Simulation summary

formula & space group & case & theory & minimum O-Cu distance [angstrom] \\
\hline
Cu & Fm-3m & Ti-O pair (Ti on Cu's site and interstitial O), 108-site supercell, 1.82 Å apart, sharing 4 host neighbours, O beside 5 Cu & DFT (r2SCAN) & 2.01 \\